compound & symmetry & system & functional & remark & result \\
\hline
a-Si$_{3}$N$_{4}$ surface bearing 4.3 NH$_{2}$ groups and 4.3 NH groups per nm² & - & methoxo(methyl)bis(methylcyclopentadienyl)hafnium adsorbed on a full inhibitor layer of acetylacetone (enol) (bound by Hacac + NH2* → C5H7O2* + NH3; 3.4 per nm²), less one molecule per cell,, 1.16 nm² cell & transition-state theory on rev-vdW-DF2//r2SCAN+rVV10 & not checked against measurements; one patch of a glass that a learned potential made; the slab has a lower form; with estimated vibrations & Arrhenius activation energy E$_{a}$,des for desorption of the intact molecule, T = 250 °C 0.69 eV; log10 of the rate constant for non-dissociative desorption in s⁻¹ at 150 °C 10.6; log10 of the rate constant for non-dissociative desorption in s⁻¹ at 250 °C 12.1 \\
gaseous ZnMe(CF3) & - & name: methyl(trifluoromethyl)zinc & binary-encounter-Bethe (BEB) theory on Hartree-Fock orbitals with an ωB97M-V threshold & not checked against measurements & maximum of the total ionization cross section σ$_{ion}$(E) for electron collisions 9.62 Å²; incident electron energy at maximum ionization cross section 104 eV \\
amorphous InGaZnO4 of low density (5.24 g/cm³) & - & In atom (with a share of the trapped electrons; neighbours O at 2.06, 2.21, 2.23, 2.31 and 2.33 Å; nearest metal In at 2.74 Å; 2.71 Å from the defect) at interstitial H (charge -1; as a hydroxyl; nearest metals Zn at 2.6 Å, In at 2.7 Å, In at 2.7 Å, Ga at 3.0 Å and Ga at 3.3 Å) & LAK ΔSCF on r2SCAN geometries & not checked against measurements; a learned potential made the glass; metals trap two of the electrons, and in HSE06 such forms are almost never as stable as charge +1; includes a lasting rearrangement of the glass; without the cell's charged background, about 0.2 eV higher per unit of positive charge & In 3d core-level binding energy shift relative to the In average in the defect-free film -0.45 eV \\
reaction MoCp(CO)2(NO)* + H* → Mo(CO)2(NO)* + CpH* on Mo(110) precovered with 4.6 H per nm² & - & 1.75 nm² cell & harmonic transition-state theory on rev-vdW-DF2 & this method missed its lab check on clean surfaces' barriers; the barrier may be too high, as the path starts above the reactants' lowest state; the path may rise further; only an estimate, as no saddle converged; may be too fast, as any rise to the separated fragments isn't counted; further bonds break past the saddle & log10 of the forward reaction rate per site in s⁻¹ at unit coverages and 200 °C -21.5; log10 of the forward reaction rate per site in s⁻¹ at unit coverages and 300 °C -15.0; log10 of the forward reaction rate per site in s⁻¹ at unit coverages and 400 °C -10.4 \\
amorphous SiO$_{2}$ surface bearing 4.1 OH groups per nm² & - & (cyclopentadienyl)tris(dimethylamido)hafnium adsorbed on a full inhibitor layer of pivalic acid (bound by tBuCOOH + OH* → C5H9O2* + H2O; 2.8 per nm²), 1.45 nm² cell & transition-state theory on r2SCAN+rVV10 & not checked against measurements; one patch of a glass that a learned potential made; the slab has a lower form; with estimated vibrations & Arrhenius activation energy E$_{a}$,des for desorption of the intact molecule, T = 250 °C 0.78 eV; lg(A/s⁻¹) for desorption of the undissociated molecule, T = 250 °C 19.1; log10 of the rate constant for non-dissociative desorption in s⁻¹ at 150 °C 9.8; log10 of the rate constant for non-dissociative desorption in s⁻¹ at 250 °C 11.6; log10 of the rate constant for non-dissociative desorption in s⁻¹ at 350 °C 12.8 \\
one Y atom on free-standing monolayer 1H-MoS2 with two neighbouring S vacancies in the upper face & - & where it lands from above & r2SCAN+rVV10 & this method missed its lab check & z coordinate relative to the sheet's mid-plane 2.30 Å \\
elemental silicon-I & - & In–vacancy pair (InSi–VSi), net spin 1 μB at charge 0 and 2 μB at charge -1 & r2SCAN & it has rearranged away from the named sites; the spin is unsure & mass-weighted displacement ΔQ between charge states 0 and -1 0.42 amu^½ Å; maximum atomic displacement between charge states 0 and -1 0.02 Å \\
dissociative electron attachment to gas-phase MoClBr yielding Cl⁻ and MoBr & - & - & r2SCAN-D4//ωB97X-D3(BJ) & not checked against measurements & minimum energy thermochemically required for the reaction at 0 K 0.37 eV \\
amorphous InGaO_x (In/Ga = 1/5) & - & In atom (neighbours O at 2.13, 2.16, 2.20, 2.25 and 2.39 Å; nearest metal Ga at 3.00 Å; 2.0 Å from the defect) with the most spin in its sphere at an O vacancy (charge +1; the missing O was bonded to 1 In and 2 Ga; nearest metals In at 2.0 Å, Ga at 2.0 Å, Ga at 3.1 Å, Ga at 3.1 Å and Ga at 3.5 Å) & r2SCAN & a learned potential made the glass; this form is never the stable one in HSE06 & l = 0 component of the spin population in the atom's PAW augmentation sphere 0.098 electrons; on-site p spin magnetisation within the PAW radius 0.052 electrons; d-orbital spin population in the atom's PAW sphere 0.008 electrons \\
hydroxylated alpha-phase Al$_{2}$O$_{3}$ (0001) with 15.3 × 10¹⁴ bridging OH groups per cm² & - & I atom (in H2ISi; bonded to Si; accepting an H bond from O) of the adsorbed product of the step O-H* + SiH2I2 → O-SiH2I* + HI, coverage 0.73 per nm² & PBEsol ΔSCF on r2SCAN+rVV10 geometries & not checked against measurements; the product may have lower forms & E$_{B}$(I 3d5/2) − E$_{B}$(I 3d5/2, I bonded to Si in SiH$_{2}$I$_{2}$ gas) -2.33 eV \\
gas-phase dissociation OiPr → Me2CO + H & - & parent molecule: isopropoxyl radical & B2GP-PLYP-D3(BJ)//ωB97X-D3(BJ) & not checked against measurements & 0 K bond dissociation energy 0.37 eV \\
amorphous In-Ga-Zn-O (In:Ga:Zn = 2:1:1) & - & O atom (bonded to 3 In and 1 Ga; 2.73 Å from the defect) at an O vacancy (charge 0; the missing O was bonded to 1 In and 2 Ga; nearest metals Ga at 1.6 Å, Ga at 1.6 Å, In at 2.1 Å, Zn at 3.2 Å and In at 3.2 Å) & r2SCAN & such values missed their lab check; a learned potential made the glass & ¹⁷O C_Q -3.26 MHz; EFG asymmetry parameter η 0.88 \\
bare Ge(100), with buckled dimers (p(2×2)) & - & SiH3Cl adsorbed, 1.28 nm² cell & transition-state theory on r2SCAN+rVV10 & - & Arrhenius activation energy E$_{a}$,des for desorption of the intact molecule, T = 250 °C 0.34 eV; lg(A/s⁻¹) for desorption of the undissociated molecule, T = 250 °C 15.1; log10 of the rate constant for non-dissociative desorption in s⁻¹ at 150 °C 11.0; log10 of the rate constant for non-dissociative desorption in s⁻¹ at 250 °C 11.8; log10 of the rate constant for non-dissociative desorption in s⁻¹ at 350 °C 12.3; log10 of the rate constant for non-dissociative desorption in s⁻¹ at 450 °C 12.7 \\
Sb-doped ZnO (P63mc, 2.08% of Zn sites substituted, 8.8×10²⁰ cm⁻³) & - & periodic array of neutral dopants, at the undoped r2SCAN lattice, site symmetry 3m, no spin-orbit coupling & TASK on r2SCAN geometries & not checked against measurements; another form is close in energy, and other methods may prefer it & valence-band shift ΔE$_{v}$ relative to the undoped crystal, aligned at the host cores 0.029 eV; Bloch spectral weight of the VB edge 84 %; Sb character of the VBM 0.0 %; ΔE$_{C}$ on doping (host-core aligned) 0.218 eV; conduction-band-edge spectral weight after doping 82 %; Sb contribution to the conduction band minimum 5.6 % \\
the reaction CH3N(C)CH* → CH3NC* + CH* on Rh(111) & - & - & rev-vdW-DF2 & not checked against measurements & reaction energy at infinite separation of the adsorbed species -0.78 eV \\
gas-phase dissociative electron attachment e⁻ + In(C5Me5)Me → InMe⁻ + C5Me5 & - & - & ωB97M-V//ωB97X-D3(BJ) & not checked against measurements & minimum energy thermochemically required for the reaction at 0 K 0.83 eV \\
SnCl4 adsorbed on fluorinated monoclinic HfO2(-111), with 18.3 F per nm² & - & coverage 0.76 per nm², intact & RPBE-D3//r2SCAN+rVV10 & not checked against measurements; the surface is metastable, as it has a lower form & binding energy to the surface (negative if bound) -0.42 eV \\
atomic F on OH/H$_{2}$O-covered GaN(0001) (OH on 75% and H$_{2}$O on 25% of top Ga atoms) & - & coverage 0.95 per nm² & r2SCAN+rVV10 & the slab has an unscreened polarization field; the surface is metastable, as it has a lower form; a bond of the surface opens & slab deformation energy 3.23 eV; adsorbate-surface interaction energy E$_{int}$ at the adsorbed geometry -5.22 eV; E$_{ads}$,nl (nonlocal dispersion part of the adsorption energy) -0.12 eV; ΔZPVE upon adsorption 0.06 eV; largest harmonic wavenumber of the adsorbed species 487 cm^-1 \\
an O vacancy near the interface of amorphous SiO2 on amorphous InGaZnO4 (model 2) & - & 6.6 Å into the amorphous InGaZnO4 from interface 1, at a site bonded to 3 Ga + 1 In & HSE06 & one site in one model; a metastable level; the glass itself may hold the carrier; this method missed its lab check & trap energy E$_{T}$ − E$_{V}$ for the +1/0 transition, with respect to the a-InGaZnO$_{4}$ valence band 1.98 eV; trap depth below the conduction band of amorphous InGaZnO$_{4}$, +1/0 transition 0.65 eV; trap energy E$_{T}$ − E$_{V}$ for the +1/0 transition, with respect to the a-SiO$_{2}$ valence band 3.42 eV; trap depth below the conduction band of amorphous SiO$_{2}$, +1/0 transition 4.05 eV \\
wurtzite AlN with Be on 12.5% of the cation sites and Ti on 12.5% of the cation sites & - & stress-free, one quasi-random Al36Be6Ti6N48 cell & PBEsol & the same calculation in r2SCAN+rVV10 missed its lab check & electromechanical coupling factor kt² 14.6 % \\
oxygen vacancy with 2 incorporated hydrogen atoms near the interface of amorphous Al$_{2}$O$_{3}$ on amorphous InGaZn$_{4}$O$_{7}$ & - & 0.2 Å into the amorphous InGaZn4O7 from interface 2 & r2SCAN & one site in one model; includes a wider rearrangement of the stack; not checked against measurements & energy released on binding 2 free H atoms at constant charge +1 4.58 eV; energy released on binding 2 free H atoms at constant charge 0 4.67 eV \\
HfZrO4 & Pc & C on O's site next to interstitial H, polar orthorhombic phase, Hf and Zr in alternate (001) planes, charge 0, spin 1/2, on the O site with 2 Hf and 1 Zr at a mean 2.11 Å, about C1 symmetry, nucleus: Hf with 6 O at 2.05 to 2.23 Å, 1 C at 2.29 Å and 1 H at 2.48 Å, 2.29 Å from the atom with the most spin & r2SCAN on HSE06 geometries & this charge is never the stable one & net unpaired spin inside the atomic Voronoi polyhedron 0.061 electrons \\
free pair of neutral chromium and niobium atoms & - & lowest electronic state found, classical scattering by the repulsive part of the potential, Nb striking Cr at rest, by laboratory energy & scalar-relativistic r2SCAN & not checked against measurements & nuclear stopping cross-section ε$_{n}$ at an incident energy of 279 eV 452 eV Å²; nuclear stopping cross-section ε$_{n}$ at an incident energy of 836 eV 895 eV Å²; nuclear stopping cross-section ε$_{n}$ at an incident energy of 2787 eV 1710 eV Å²; nuclear stopping cross-section ε$_{n}$ at an incident energy of 8360 eV 2630 eV Å² \\
the gas-phase dissociative electron attachment e⁻ + Mo(EtCp)(CO)(NO) → Mo(EtCp)(NO)⁻ + CO & - & - & PBE0-D3(BJ)//ωB97X-D3(BJ) & not checked against measurements; the double hybrid and the other functionals disagree & minimum energy thermochemically required for the reaction at 0 K 0.94 eV \\